DFT results

LaSF [P-6m2] was studied in LDA (VWN) (remark: doubtful: it includes the strain energy of another functional's geometry), where its energy relative to the P4/nmm structure equals 68.32 meV/atom.
BaZrN2 [R-3m] was studied in GGA-PBEsol (remark: doubtful: two programs disagree under PBEsol), where its energy relative to the P4/nmm structure equals 159.6 meV/atom.
orthorhombic IrB [#62] was studied in MACE-MPA-0 (machine-learned potential), where its energy relative to the P4/nmm structure equals -16.12 meV/atom.